| Crystal | System | Functional | Remark | Result |
|---|---|---|---|---|
| amorphous In-Ga-O with In:Ga = 1:1 | O atom (bonded to 2 In and 1 Ga; 3.28 Å from the defect) at an O vacancy with one H 2.6 Å away (charge -1; as H on metal; the missing O was bonded to 2 In and 1 Ga; the metals nearest to the vacant site are Ga at 1.6 Å, In at 1.9 Å, In at 2.0 Å, Ga at 3.6 Å and In at 3.7 Å) | HSE06 on r2SCAN geometries | such values missed their lab check; a learned potential made the glass; metals trap two of the electrons, and in HSE06 such forms are almost never as stable as charge +1 | ¹⁷O quadrupolar coupling constant C_Q 4.46 MHz |
| amorphous Ga-Zn oxide (Ga:Zn = 1:1) | O atom (bonded to 2 Ga and 1 Zn at 1.80 to 1.98 Å), defect-free, quenched sample 4 | r2SCAN with semicore states | such values missed their lab check; a learned potential made the glass | ¹⁷O quadrupolar coupling constant C_Q 4.56 MHz |
| amorphous In-Ga-O with In:Ga = 1:5 | O atom (bonded to 3 Ga; 2.52 Å from the defect) at an O vacancy holding one H (charge -1; as H on metal; the missing O was bonded to 1 In and 2 Ga; nearest metals Ga at 1.3 Å, Ga at 1.8 Å, In at 2.4 Å, Ga at 3.1 Å and Ga at 3.6 Å) | r²SCAN | such values missed their lab check; a learned potential made the glass; the structure isn't a minimum in HSE06; it may ionize in a larger cell; metals trap two of the electrons, and in HSE06 such forms are almost never as stable as charge +1 | ¹⁷O quadrupolar coupling constant C_Q 4.29 MHz; quadrupolar asymmetry 0.39 |
| amorphous 1:4:1 indium-gallium-zinc oxide | O atom (bonded to 1 In and 2 Ga; 2.98 Å from the defect) at interstitial H (charge -1; as H on metal; nearest metals Ga at 1.8 Å, In at 1.9 Å, Ga at 2.2 Å, Ga at 3.2 Å and Ga at 3.3 Å) | HSE06 on r2SCAN geometries | such values missed their lab check; a learned potential made the glass; usually not the lowest form at this charge; includes a lasting rearrangement of the glass | ¹⁷O quadrupolar coupling constant C_Q -6.05 MHz |
| amorphous 5:1:6 indium-gallium-zinc oxide | O atom (bonded to 2 In, 1 Ga and 1 Zn at 1.82 to 2.19 Å), quenched sample no. 7, free of defects | LAK on r2SCAN geometries | such values missed their lab check; a learned potential made the glass; the sign means little, as η is near 1 | ¹⁷O quadrupolar coupling constant C_Q -1.95 MHz |
| amorphous In-Ga-O with In:Ga = 1:2 | O atom (bonded to 2 In and 1 Ga; 3.97 Å from the defect) at an O vacancy holding one H (charge -1; as H on metal; the missing O was bonded to 2 In and 2 Ga; nearest metals In at 1.8 Å, Ga at 2.0 Å, In at 2.1 Å, Ga at 2.5 Å and Ga at 3.7 Å) | r²SCAN | such values missed their lab check; a learned potential made the glass; metals trap two of the electrons, and in HSE06 such forms are almost never as stable as charge +1 | ¹⁷O quadrupolar coupling constant C_Q 4.31 MHz; quadrupolar asymmetry 0.68 |
| amorphous In-Zn-O with In:Zn = 1:2 | O atom (bonded to 1 In and 3 Zn at 1.93 to 2.14 Å), quenched sample no. 6, free of defects | LAK on r2SCAN geometries | such values missed their lab check; a learned potential made the glass | ¹⁷O quadrupolar coupling constant C_Q 2.16 MHz |
| amorphous 2:3:1 indium-gallium-zinc oxide | O atom (bonded to 3 Ga at 1.85 to 2.00 Å), quenched sample no. 4, free of defects | LAK on r2SCAN geometries | such values missed their lab check; a learned potential made the glass | ¹⁷O quadrupolar coupling constant C_Q 5.53 MHz |